{"compound": "[WF(OH)5]²⁻ dissolved in water", "system": "triplet state, octahedral geometry", "method": "B3LYP-D4/C-PCM with 12 explicit outer waters", "mean bond length from W to F [Å]": 2.046, "mean bond length from W to hydroxide [Å]": 2.053, "number of hydrogen bonds donated to the outer waters": 4, "number of hydrogen bonds accepted from the outer waters": 9}